Simulation summary

## RuIrO4 (Cmmm), (010) surface, 12.6 Å film
LDA (VWN) results
DOS within ~0.2 eV of E<sub>F</sub>: 0.570 states/eV per atom